[DD-RSH-CAM] alpha-Al2O3 in R-3c, Mo interstitial (Mo(i)) (remark: a lower state may be missing; less sure for a partly filled d or f shell; the host's gap may be too wide; this method missed its lab check): charge-state transition level (+2/+1) referenced to the VBM = 6.52 eV, charge-state transition level (+2/+1) under the CBM = 3.46 eV, charge-state transition level (+1/0) referenced to the VBM = 7.42 eV, donor ionization energy (+1/0) = 2.56 eV, charge-state transition level (0/−2) referenced to the VBM = 8.62 eV, charge-state transition level (0/−2) under the CBM = 1.36 eV
[DFT-r2SCAN] monoclinic HfO2, Ir interstitial (Ir(i)), μ_tot(q = +3) = 0 μB, μ_tot(q = +2) = 1 μB (remark: this method missed its lab check): charge-state transition level (+3/+2) referenced to the VBM = 1.14 eV, charge-state transition level (+3/+2) under the CBM = 3.45 eV
[DFT-HSE06] CuAu-ordered AlGaAs2 in P-4m2, B interstitial (B(i)), ordered phase of the alloy (remark: a lower state may be missing; this method missed its lab check): charge-state transition level (+1/−1) referenced to the VBM = 1.29 eV, charge-state transition level (+1/−1) under the CBM = 0.55 eV
[HISS] sinoite (Si2N2O), O monovacancy (V(O)), μ_tot(q = +2) = 0 μB, μ_tot(q = +1) = 1 μB (remark: one charge is never the lowest (negative U); this method missed its lab check): charge-state transition level (+2/+1) referenced to the VBM = 2.29 eV, charge-state transition level (+2/+1) under the CBM = 5.14 eV
[DFT-HSE06] ZrO2 in Pca21, Sn on Zr's site (remark: the host's gap may be too narrow): charge-state transition level (0/−2) referenced to the VBM = 4.33 eV, charge-state transition level (0/−2) under the CBM = 1.20 eV
[DD-r2SCAN] 4H-SiC in P63mc, interstitial Pt, net spin 1 μB at charge -1 and 0 μB at charge -2: charge-state transition level (−1/−2) referenced to the VBM = 3.19 eV, charge-state transition level (−1/−2) under the CBM = 0.31 eV
[DFT-HSE06] diamond cubic Si, Fe on a lattice site (Fe(Si)), most stable geometry for each charge state (remark: the spin is unsure): acceptor ionization energy (0/−1) = 0.40 eV, shift per unit pressure of the (0/-1) defect level measured from the valence band edge, E_T − E_V = 5 meV/GPa, pressure coefficient of the (0/-1) transition level relative to the conduction band, as depth below the CBM = -23 meV/GPa
[HSEsol] wurtzite ZnO in P63mc, Cu on Zn's site next to a vacancy of O, in its lowest form at each charge (remark: not checked against measurements): charge-state transition level (+2/+1) referenced to the VBM = 1.51 eV, shift per unit pressure of the (+2/+1) defect level measured from the valence band edge, E_T − E_V = -14 meV/GPa, pressure coefficient of the (+2/+1) transition level relative to the conduction band, as depth below the CBM = 29 meV/GPa
[DFT-HSE06] low-density amorphous InGaZnO4 (5.24 g/cm³) with one O atom replaced by N, O site, first coordination shell in the undefected structure: 2 Ga (1.84, 1.84 Å) + 1 Zn (2.04 Å) (remark: a learned potential made the glass; not checked against measurements, and a related check on crystals missed; one site in one model): charge-state transition level (+1/−1) referenced to the VBM = 1.71 eV
[G₀W₀@r2SCAN + r2SCAN relaxation energies] ZrHfO4 in P2_1, substitutional Cr impurity at the Hf site (Cr(Hf)), ordered phase of the alloy (remark: less sure for a partly filled d or f shell; the host's gap may be too narrow; not converged with the cell's size; not checked against measurements): charge-state transition level (+2/+1) referenced to the VBM = 0.87 eV
[DFT-HSE06] substitutional defect In_S in an unsupported 2H-MoS2 sheet one monolayer thick (remark: such values missed their lab check): charge-state transition level (+1/0) referenced to the VBM = 0.74 eV, donor ionization energy (+1/0) = 1.48 eV, Fermi-level position of the +1/0 charge-state transition, with the vacuum level as zero = -5.64 eV, acceptor ionization energy (0/−1) = 1.74 eV, charge-state transition level (0/−1) under the CBM = 0.48 eV, Fermi-level position of the 0/-1 charge-state transition, with the vacuum level as zero = -4.64 eV
[DD-RSH-CAM] 2H-MoSe2 in P6_3/mmc, substitutional Sn impurity at the Mo site (Sn(Mo)) (remark: a charge may not be stable): charge-state transition level (+1/0) referenced to the VBM = 0.03 eV, donor ionization energy (+1/0) = 1.35 eV
[r2SCAN+rVV10+SOC] S-substitutional Se in freestanding ML 1T-ZrS2 (remark: such values missed their lab check): charge-state transition level (+2/0) referenced to the VBM = -0.34 eV, charge-state transition level (+2/0) under the CBM = 1.83 eV, Fermi-level position of the +2/0 charge-state transition, with the vacuum level as zero = -7.10 eV
[dielectric-dependent range-separated hybrid r2SCAN] substitutional point defect Be_B in an unsupported h-BN monolayer (remark: depends on the cell's size; such values missed their lab check): charge-state transition level (+1/0) referenced to the VBM = 0.37 eV, Fermi-level position of the +1/0 charge-state transition, with the vacuum level as zero = -7.48 eV
[r2SCAN+rVV10 with HSE06 band edges] Ge4Se3S in P-1, C on S's site, an ordered alloy: charge-state transition level (0/−2) referenced to the VBM = 0.26 eV, charge-state transition level (0/−2) under the CBM = 1.19 eV
[DFT-r2SCAN] substitutional N at the O site in a-InGaZnO with In:Ga:Zn = 1:3:2, O site originally coordinated by Ga (1.84 Å), Zn (1.89 Å) and In (2.16 Å) (remark: a learned potential made the glass; not checked against measurements, and a related check on crystals missed; one site in one model; may include the glass's own relaxation): charge-state transition level (+1/−1) referenced to the VBM = 0.76 eV
[G₀W₀@r2SCAN + r2SCAN relaxation energies] rutile MgF2, substitutional N impurity at the F site (N(F)) (remark: a charge may not be stable; the host's gap may be too narrow; not converged with the cell's size; not checked against measurements): charge-state transition level (+2/+1) referenced to the VBM = 4.24 eV
[DD-r2SCAN] cubic In2O3, complex formed by a substitutional F impurity at the O site and a substitutional Mg impurity at the In site (F(O)–Mg(In)), most stable geometry for each charge state (remark: not checked against measurements): charge-state transition level (+1/0) referenced to the VBM = 0.85 eV, shift per unit pressure of the (+1/0) defect level measured from the valence band edge, E_T − E_V = -12 meV/GPa, pressure coefficient of the (+1/0) transition level relative to the conduction band, as depth below the CBM = 47 meV/GPa
[DFT-HSE06] β-Si3N4, complex formed by a substitutional Ge impurity at the Si site and a H interstitial (Ge(Si)–H(i)), most stable geometry for each charge state (remark: not checked against measurements): charge-state transition level (+1/−1) referenced to the VBM = 3.02 eV, shift per unit pressure of the (+1/-1) defect level measured from the valence band edge, E_T − E_V = 0 meV/GPa, pressure coefficient of the (+1/-1) transition level relative to the conduction band, as depth below the CBM = 14 meV/GPa
[dielectric-dependent range-separated hybrid r2SCAN] intra-sublayer Se divacancy in free-standing 1T-phase monolayer PtSe2 (remark: such values missed their lab check): charge-state transition level (−1/−2) referenced to the VBM = 2.60 eV, charge-state transition level (−1/−2) under the CBM = -0.12 eV, Fermi-level position of the -1/-2 charge-state transition, with the vacuum level as zero = -3.84 eV
[rev-vdW-DF2] 1T-SnS2 (monolayer, free-standing), defect: Sn adatom (remark: depends on the cell's size; such values missed their lab check): charge-state transition level (+1/0) referenced to the VBM = 0.93 eV, donor ionization energy (+1/0) = 0.55 eV, Fermi-level position of the +1/0 charge-state transition, with the vacuum level as zero = -6.01 eV
[HSE06 on r2SCAN geometries] excess Ir atom in non-crystalline SiO2, most stable site in each amorphous cell, cell-averaged (remark: not checked against measurements; a learned potential made the glass): charge-state transition level (+3/+2) referenced to the VBM = 0.22 eV, charge-state transition level (+2/+1) referenced to the VBM = 2.01 eV, charge-state transition level (+1/0) referenced to the VBM = 3.34 eV, acceptor ionization energy (0/−1) = 5.23 eV
[DFT-r2SCAN] N_O defect in a-Ga-Zn-O (Ga/Zn = 5/1), on a threefold-coordinated O site with Ga neighbors at 1.83, 1.84 and 1.92 Å in the pristine host (remark: a learned potential made the glass; not checked against measurements, and a related check on crystals missed; one site in one model): charge-state transition level (+1/−1) referenced to the VBM = 0.42 eV
[r2SCAN+rVV10] OH on Te's site in free-standing monolayer 2H-MoTe2 (remark: the same atoms are lower as another defect; such values missed their lab check): charge-state transition level (+1/0) referenced to the VBM = 0.73 eV, donor ionization energy (+1/0) = 0.44 eV, Fermi-level position of the +1/0 charge-state transition, with the vacuum level as zero = -4.34 eV, acceptor ionization energy (0/−1) = 1.19 eV, charge-state transition level (0/−1) under the CBM = -0.02 eV, Fermi-level position of the 0/-1 charge-state transition, with the vacuum level as zero = -3.89 eV
[DFT-r2SCAN] wurtzite GaN, substitutional Na impurity at the Ga site (Na(Ga)), most stable geometry for each charge state (remark: not checked against measurements): acceptor ionization energy (0/−1) = 0.53 eV, shift per unit pressure of the (0/-1) defect level measured from the valence band edge, E_T − E_V = -1 meV/GPa, pressure coefficient of the (0/-1) transition level relative to the conduction band, as depth below the CBM = 37 meV/GPa
[DFT-HSE06] zinc blende GeSi, N interstitial (N(i)) (remark: a lower state may be missing; this method missed its lab check): charge-state transition level (+1/0) referenced to the VBM = 0.35 eV, donor ionization energy (+1/0) = 0.74 eV, acceptor ionization energy (0/−1) = 0.62 eV, charge-state transition level (0/−1) under the CBM = 0.47 eV
[DFT-HSE06] N on O's site in amorphous In-Zn oxide (In:Zn = 2:1), mean over 4 sites with 3 In + 1 Zn around the replaced O (remark: a learned potential made the glass; not checked against measurements, and a related check on crystals missed): charge-state transition level (+1/−1) referenced to the VBM = 1.71 eV
[r2SCAN+rVV10 with HSE06 band edges + a hydrogenic model with r2SCAN's band mass] 2H-WSe2, F interstitial (F(i)) (remark: a lower state may be missing): acceptor ionization energy (0/−1) = 0.09 eV, charge-state transition level (0/−1) under the CBM = 1.41 eV
[r2SCAN+rVV10+SOC] Cr on W's site beside an adatom of H in free-standing monolayer 2H-WS2 (remark: such values missed their lab check): charge-state transition level (+1/0) referenced to the VBM = -0.04 eV, donor ionization energy (+1/0) = 1.75 eV, Fermi-level position of the +1/0 charge-state transition, with the vacuum level as zero = -5.76 eV, acceptor ionization energy (0/−1) = 1.48 eV, charge-state transition level (0/−1) under the CBM = 0.23 eV, Fermi-level position of the 0/-1 charge-state transition, with the vacuum level as zero = -4.24 eV
[DFT-HSE06] zinc blende AlSb, Si interstitial (Si(i)) (remark: a lower state may be missing; spin-orbit coupling matters here, and is left out; a charge may not be stable; this method missed its lab check): charge-state transition level (+2/+1) referenced to the VBM = 0.76 eV, charge-state transition level (+2/+1) under the CBM = 1.00 eV, charge-state transition level (+1/0) referenced to the VBM = 0.95 eV, donor ionization energy (+1/0) = 0.80 eV
[DD-r2SCAN] α-quartz SiO2, substitutional Pb impurity at the Si site (Pb(Si)), μ_tot(q = -1) = 1 μB, μ_tot(q = -2) = 0 μB: charge-state transition level (−1/−2) referenced to the VBM = 6.73 eV, charge-state transition level (−1/−2) under the CBM = 3.85 eV
[r2SCAN+rVV10+SOC] O2-substituted 1T-HfS2 single layer, O2 on the S sublattice, free-standing (remark: a shallow level, mostly set by the cell's size; depends on the cell's size; one charge is never the lowest in HSE06 (negative U); such values missed their lab check): charge-state transition level (−1/−2) referenced to the VBM = 0.60 eV, charge-state transition level (−1/−2) under the CBM = 0.96 eV, Fermi-level position of the -1/-2 charge-state transition, with the vacuum level as zero = -6.04 eV